DFT results

B2GP-PLYP-D3(BJ)//ωB97X-D3(BJ) gives the gas-phase dissociation HfCl3(StBu) → HfCl2(StBu) + Cl (remark: not checked against measurements) a bond dissociation energy at 0 K of 5.36 eV. ωB97M-V//ωB97X-D3(BJ) predicts that the reaction CHF₂(g) → CHF(g) + F(g) (remark: not checked against measurements) has a bond dissociation energy at 0 K of 4.79 eV. B2GP-PLYP-D3(BJ)//ωB97X-D3(BJ) predicts that the gas-phase dissociation SnHEt3 → SnHEt2 + C2H5 (remark: not checked against measurements) has a bond dissociation energy at 0 K of 2.72 eV. B2GP-PLYP-D3(BJ)//ωB97X-D3(BJ) predicts that the gas-phase dissociation SeHEt → SeH + C2H5 (remark: not checked against measurements) has a bond dissociation energy at 0 K of 2.55 eV. ωB97M-V//ωB97X-D3(BJ) gives cleavage of the B(SH)₂–SH bond in gas-phase B(SH)₃ (remark: not checked against measurements) a bond dissociation energy at 0 K of 4.35 eV. PBE0-D3(BJ)//ωB97X-D3(BJ) gives the reaction CFBrI(g) → CBrI(g) + F(g) (remark: not checked against measurements) a bond dissociation energy at 0 K of 4.41 eV. CCSD(T)//ωB97X-D3(BJ) gives the reaction InH₃(g) → InH₂(g) + H(g) (remark: not checked against measurements) a bond dissociation energy at 0 K of 3.04 eV. PBE0-D3(BJ)//ωB97X-D3(BJ) predicts that the gas-phase dissociation CaMe → Ca + CH3 (remark: not checked against measurements) has a bond dissociation energy at 0 K of 1.59 eV.